According to AM05, the V_Ca^0 defect in cubic Ca3NTe (No. 221) (periodic cell with 40 atoms) has a D(E) averaged from about 0.4 eV below to about 0.4 eV above EF of 0.379 states/eV per atom.
At the DFT (PBEsol) level, a neutral Nb vacancy in Ba2TiNbO6 (Fm-3m) (40-atom cell) shows a D(E) averaged from about 0.4 eV below to about 0.4 eV above EF of 0.209 states/eV per atom.
At the DFT-LDA level, the La_Hf defect in hexagonal Hf2S (No. 194) (sublattice concentration 1/16) shows a D(E) averaged from about 0.4 eV below to about 0.4 eV above EF of 0.486 states/eV per atom.
At the DFT-LDA level, monoclinic Ni3PdPt4Sn4 (No. 8) shows a D(E) averaged from about 0.4 eV below to about 0.4 eV above EF of 0.502 states/eV per atom.
According to mBEEF, the P_Te defect (site 1 of 2) in rhombohedral Y8SbTe4Se3 (No. 166) (sublattice concentration 1/8) has a D(E) averaged from about 0.4 eV below to about 0.4 eV above EF of 0.425 states/eV per atom.
According to r2SCAN meta-GGA, Hf substituting for Ir in Nb3Ir (Pm-3n) (1 in 8) has a D(E) averaged from about 0.4 eV below to about 0.4 eV above EF of 0.729 states/eV per atom.
According to DFT-LDA, orthorhombic La2InBi5 (No. 65) has a D(E) averaged from about 0.4 eV below to about 0.4 eV above EF of 0.556 states/eV per atom.
According to r2SCAN+rVV10, the Li_Ni defect (next to 4 Fe, 6 Ni and 2 Pd) in tetragonal Fe2Pt2PdNi3 (No. 99) (sublattice concentration 1/12) has a D(E) averaged from about 0.4 eV below to about 0.4 eV above EF of 0.628 states/eV per atom, a near-EF spin polarization of -50.62 %, a total magnetic moment per cell of 38.72 μ_B and a maximum local spin moment of 3.450 μ_B.
According to HISS, a neutral Zr vacancy (site 3 of 3) in HfZr5C5 (P-1) (33-atom cell) has a D(E) averaged from about 0.4 eV below to about 0.4 eV above EF of 0.167 states/eV per atom.
At the rev-vdW-DF2 level, the Se_W^0 defect in trigonal TaWS2Se2 (No. 156) (periodic cell with 24 atoms) shows a D(E) averaged from about 0.4 eV below to about 0.4 eV above EF of 0.509 states/eV per atom.
At the mBEEF level, the Mn_Cr defect in Ti2Cr2AlC3 MAX phase (x_Mn = 25%) shows a D(E) averaged from about 0.4 eV below to about 0.4 eV above EF of 0.318 states/eV per atom, a near-EF spin polarization of 15.32 %, a total magnetic moment per cell of 8.181 μ_B and a maximum local spin moment of 2.330 μ_B.
At the HSE06 hybrid DFT level, neutral vanadium on the Ti site in tetragonal TiV5Sb2 (No. 115) (periodic cell with 32 atoms) shows a D(E) averaged from about 0.4 eV below to about 0.4 eV above EF of 0.562 states/eV per atom.
At the DFT (PBEsol) level, the N_i^0 defect in tetragonal Fe2GaSi (No. 123) (periodic cell with 32 atoms) shows a D(E) averaged from about 0.4 eV below to about 0.4 eV above EF of 0.691 states/eV per atom and a maximum local spin moment of 0.000 μ_B.
According to DFT (PBEsol), the Sc_Ga^0 defect in cubic ScCoNiGa (No. 216) (periodic cell with 32 atoms) has a D(E) averaged from about 0.4 eV below to about 0.4 eV above EF of 0.693 states/eV per atom, a total magnetic moment per cell of 0.000 μ_B and a maximum local spin moment of 0.000 μ_B.
At the r2SCAN meta-GGA level, the Cd_Ag defect (site 6 of 6) in orthorhombic Ag11CuSn3Sb (No. 25) (sublattice concentration 1/22) shows a D(E) averaged from about 0.4 eV below to about 0.4 eV above EF of 0.248 states/eV per atom.
According to HSE06 hybrid DFT, hexagonal Mo3Cr2N5 (No. 187) has a D(E) averaged from about 0.4 eV below to about 0.4 eV above EF of 0.552 states/eV per atom.